First-principles data

scalar-relativistic r2SCAN gives the strontium–silver neutral-atom pair in isolation (lowest electronic state found, head-on collision, by centre-of-mass energy) (remark: not checked against measurements) a classical turning point at 1000 eV of 0.677 Å and a classical turning point at 3000 eV of 0.4776 Å.
HSE predicts that an O atom (bonded to 3 Hf at 2.08 to 2.16 Å; 4.3 Å into the amorphous HfO2 from the SiO2/HfO2 interface nearest the channel's upper face) in a stack of HfO2 on Si(001) with an interfacial SiO2 layer (remark: one small model of the interface) has an oxygen partial atomic charge (IAO scheme, ground state) of -0.79 e.
r2SCAN+rVV10 predicts that the etch step CH3F(g) → CH3 (on 3 Co) + F (on 3 Co) (CH3F breaking its C-F bond) on bare Co(0001) (0.84 nm² cell) has a ZPE(TS) − ZPE(adsorbed state) of -0.12 eV, a ZPVE correction to the saddle-point energy relative to isolated reactants of -0.09 eV, a ZPVE correction to the adsorption energy before reaction of 0.03 eV and a change in zero-point energy from the separated reactants to the product of -0.09 eV.
RPBE at r2SCAN's lattice gives a nearest-neighbor Sn_Hf–C_O pair in monoclinic hafnium dioxide (charge +2, at a 3-fold site of O, C1 symmetry, local vibrational mode: the 3rd highest of 3) (remark: its lab check passed, but had no case like this) a harmonic wavenumber of 857 cm⁻¹.
GGA-PBEsol gives polar o-Hf0.5Zr0.5O2 co-doped on the cation sublattice with Ba (6.25%) and Ta (12.5%) (stress-free, one quasi-random Hf13Zr13Ta4Ba2O64 cell, single domain, axis 1 the long one and 3 along the polarization as counted from fluorite) (remark: not checked against measurements) a piezoelectric tensor component e33 of -1.51 C/m2, a piezoelectric tensor component e31 of -2.13 C/m2, a piezoelectric tensor component e32 of -2.07 C/m2, a piezoelectric tensor component e15 of -0.30 C/m2 and a piezoelectric tensor component e24 of 0.62 C/m2.
PBE0-D3(BJ)/SMD//B3LYP-D4 predicts that the reaction Ge(SiH3)2(OH)-H + F⁻ (Ge-H cleavage, aqueous, SiGe cluster model) (3 further explicit waters, etchant at 1 mol/L, associative path) (remark: this method missed its lab check; the change with temperature is unreliable; ωB97M-V's barriers for Ge and SiGe are far above those from measured etch rates) has a lg(k/s⁻¹) per bond from Eyring theory at 80 °C and c(etchant) = 1 mol/L of -9.1.
LAK ΔSCF on r2SCAN geometries gives an O atom (neighbours Ga at 1.88 Å (which has 5 O), In at 2.05 Å (6 O), In at 2.18 Å (6 O); 2.75 Å from the defect) at interstitial H (charge -1; as H on metal; nearest metals Ga at 1.5 Å, Ga at 2.6 Å, Ga at 2.9 Å, In at 2.9 Å and In at 3.3 Å) in In-Ga-O in the amorphous phase (In:Ga at. ratio 2:1) (remark: not checked against measurements; a learned potential made the glass; usually not the lowest form at this charge; includes a lasting rearrangement of the glass; without the cell's charged background, about 0.2 eV higher per unit of positive charge) an O 1s XPS binding energy shift vs. the mean over O atoms in the defect-free film of -0.90 eV.
r2SCAN with semicore states gives a Ga atom (bonded to 4 O at 1.82 to 1.91 Å) (the lower in coupling of 2 such) in a-InGaZnO (In:Ga:Zn = 1:2:1) (defect-free, quenched sample 1) (remark: such values missed their lab check; a learned potential made the glass) a ⁷¹Ga quadrupolar coupling constant C_Q of 23.6 MHz.
RPBE on r2SCAN geometries gives migration of the copper interstitial in cubic elemental tantalum (Ta) (Im-3m) (remark: not checked against measurements; activation energies built on it missed their lab check) a migration barrier in all three dimensions of 0.03 eV.
ωB97M-V/C-PCM//B3LYP-D4 gives Ge-H oxidation of GeH(GeH3)F-H (Ge cluster model) by H2O2(aq) (3 further explicit waters, etchant at 1 mol/L, an alternative to the lowest path found, one-step oxidation) (remark: this method missed its lab check; probably too high, as this functional overestimates saddles with a long O-O bond; ωB97M-V's barriers for Ge and SiGe are far above those from measured etch rates) a Gibbs energy of activation at 25 °C taken as the largest increase from the reactants or any preceding minimum of 172.1 kJ mol⁻¹.
r²SCAN gives the Σ41 (443)[1-10] symmetric tilt grain boundary in fcc Al (remark: not checked against measurements) a work of separation of 1.49 J/m2.
r²SCAN predicts that an O atom (bonded to 4 In; 2.35 Å from the defect) at an O vacancy (charge 0; the missing O was bonded to 3 In and 1 Zn; nearest metals Zn at 1.5 Å, In at 2.0 Å, In at 2.4 Å, In at 2.7 Å and In at 3.4 Å) in a-InGaZnO (In:Ga:Zn = 3:1:2) (remark: not checked against measurements; a learned potential made the glass; includes a lasting rearrangement of the glass; with the core hole its sign may differ) has an O 1s BE shift (initial state only) vs. mean O BE of the defect-free film of 0.29 eV and an O 1s binding energy shift without final-state effects, relative to the same atom in the absence of the defect of 0.00 eV.